First-principles data

Task: estimate the transition-state theory on r2SCAN-D4//PBE0-D3(BJ) result for the gas-phase reaction Al(OtBu)3 + H2S → Al(OtBu)2(SH) + tBuOH (remark: not checked against measurements; the saddle lies below the separated products; the reactants first form a complex; the barrier from the reactants' complex may be much higher).
Answer: log10 k_eff (s⁻¹) per molecule at 100 Pa co-reactant pressure and 200 °C 6.1, log10 k_eff (s⁻¹) per molecule at 100 Pa co-reactant pressure and 300 °C 5.7 and log10 k_eff (s⁻¹) per molecule at 100 Pa co-reactant pressure and 400 °C 5.2